compound; system; functional; remark; result
[Co(CH₅N)(H₂O)₅]2+ in water; "octahedral, quartet, ligand bound by 1 amine N; ligand, in any protonation state: methylamine"; B3LYP-D4/C-PCM with 12 explicit outer waters; -; "mean Co–N_amine distance 2.132 Å; mean Co–O(H2O) bond length 2.164 Å; number of hydrogen bonds donated to outer-sphere water molecules 10; number of hydrogen bonds accepted from outer-sphere water molecules 4"
tetragonal (P42/nmc) HfO₂:Er with Er at a cation-site fraction of 6.25% and compensating V_O at an O-site fraction of 1.56%; film constrained in plane to the (111) net of the polar phase, biaxially strained by +2%, own lowest-energy orientation, alloy modeled by one Hf₃₀Er₂O₆₃ SQS; DFT (r2SCAN); "not checked against measurements; the tetragonal cell is distorted, and is tetragonal only on average"; "min(apc, bpc, cpc) 5.105 Å; pseudocubic lattice parameter bpc, with apc ≤ bpc ≤ cpc 5.113 Å; maximum pseudocubic lattice parameter 5.221 Å"